{"formula": "amorphous In-Ga-Zn oxide (In:Ga:Zn = 1:3:6)", "case": "Zn atom (bonded to 4 O; to 5 O without the defect; 2.88 Å from the defect) at an O vacancy holding one H (charge -1; as H on metal; the missing O was bonded to 2 Ga and 2 Zn; nearest metals Ga at 1.8 Å, Ga at 2.2 Å, Zn at 2.4 Å, Zn at 2.6 Å and Zn at 2.9 Å)", "xc": "LAK on r2SCAN geometries", "remark": "such values missed their lab check; a learned potential made the glass; metals trap two of the electrons, and in HSE06 such forms are almost never as stable as charge +1", "⁶⁷Zn quadrupole coupling C_Q (eQV_zz/h) [MHz]": 34.3}
{"formula": "S substituting for Si at the coincidence interface of B20 CoSi(001) with Ru(0001)", "case": "one solute atom per 0.96 nm², matched at 5:15 surface cells, rotated by 11.6°, Ru strained by 2.5% and -1.4%", "xc": "r2SCAN", "remark": "this method missed its lab check; an idealized interface, with no sites tried inside the Ru; the host has moments that may be an artifact; the interface was relaxed in a higher electronic state; the conductor would break within itself first", "change in Griffith work of interfacial separation per solute atom (Rice-Wang, negative if embrittling), solute on the ruthenium fracture surface [eV]": -1.61, "solute-induced change in work of separation, with the solute on the Ru side after fracture [J/m2]": -0.27}
{"formula": "gas-phase reaction YCl2I → YCl2 + I", "xc": "a collision-limit estimate on ωB97M-V//PBE0-D3(BJ)", "remark": "not checked against measurements", "log₁₀ of the upper-bound high-pressure-limit rate coefficient in s⁻¹ at 200 °C": -24.0, "log₁₀ of the upper-bound high-pressure-limit rate coefficient in s⁻¹ at 300 °C": -17.0, "log₁₀ of the upper-bound high-pressure-limit rate coefficient in s⁻¹ at 400 °C": -12.0}
{"formula": "clean RuAl(110)", "case": "C atom (bonded to 3 H and Si; one of 3 alike) of intact adsorbed SiMe3Cl, coverage 1.00 per nm²", "xc": "r2SCAN on r2SCAN+rVV10 geometries", "remark": "at best metastable, as a reacted form is lower; the hole is probably overscreened in this small cell; a charge-transfer final state, so the main line may lie higher", "Bader atomic charge q(C) in the core-hole final state, hole charge counted [e]": -1.42, "Bader electrons gained by the adsorbate upon core-hole creation (overestimates the charge transfer)": 0.56}
{"formula": "Σ49 (853)[-111] symmetric tilt grain boundary in diamond-cubic Si", "xc": "r2SCAN", "remark": "not checked against measurements; a lower structure may exist; may not be converged; the cut leaves faces that lie above the crystal's plain ones; may depend on the cell's size", "work of separation [J/m2]": 2.55}
{"formula": "uncovered (0001) face of ruthenium", "case": "N atom (bonded to H, and to 3 Ru of the surface) of intact adsorbed NH, coverage 0.99 per nm²", "xc": "PBEsol ΔSCF on r2SCAN+rVV10 geometries", "N 1s binding energy (referenced to the Fermi level, calibrated to one measured line) [eV]": 397.88}
{"formula": "amorphous In-Ga-Zn-O (In:Ga:Zn = 2:1:1)", "case": "O atom (bonded to 1 In, 2 Ga and 1 Zn; 3.28 Å from the defect) at an O vacancy (charge 0; the missing O was bonded to 2 Ga and 1 Zn; nearest metals Zn at 1.5 Å, Ga at 1.6 Å, Ga at 2.3 Å, Ga at 2.5 Å and Ga at 3.4 Å)", "xc": "HSE06 on r2SCAN geometries", "remark": "such values missed their lab check; a learned potential made the glass", "¹⁷O quadrupolar coupling constant C_Q [MHz]": -1.72}
{"formula": "AlCl₃ on GaN(10-10) with every top Ga capped by one OH and every top N capped by one H", "case": "coverage 1.01 per nm², intact", "xc": "RPBE-D3//r2SCAN+rVV10", "remark": "not checked against measurements; counts from the monomer, though the vapour can be largely dimers; at best metastable, as a reacted form is lower in r2SCAN+rVV10", "Ead (negative values indicate attraction to the surface) [eV]": -2.03}
{"formula": "adsorbed POF₃ on Mo(110)", "xc": "rev-vdW-DF2", "remark": "this method missed its lab check", "adsorption energy, with more negative values meaning stronger binding [eV]": -1.75, "formation energy referenced to gas-phase H₂O, PH₃, HF and H₂ [eV]": -3.50}
{"formula": "gas-phase dissociation InH2(OiPr)⁺ → InH2⁺ + OiPr", "xc": "ωB97M-V//ωB97X-D3(BJ)", "remark": "not checked against measurements", "ΔE_diss(0 K) [eV]": 1.49}
{"formula": "amorphous In-Ga-Zn oxide (In:Ga:Zn = 10:1:1)", "case": "Ga atom (bonded to 5 O; 3.50 Å from the defect) at interstitial H (charge +1; as a hydroxyl; nearest metals In at 2.5 Å, In at 2.6 Å, In at 2.7 Å, In at 2.9 Å and In at 3.1 Å)", "xc": "LAK on r2SCAN geometries", "remark": "such values missed their lab check; a learned potential made the glass; includes a lasting rearrangement of the glass", "⁷¹Ga quadrupole coupling C_Q (eQV_zz/h) [MHz]": 7.2}
{"formula": "gas-phase dissociation Zn(OH)(Me-amd) → Zn(OH) + Me-amd", "case": "Me-amd: N,N'-dimethylacetamidinato", "xc": "B2GP-PLYP-D3(BJ)//ωB97X-D3(BJ)", "remark": "not checked against measurements", "D_0 [eV]": 3.75}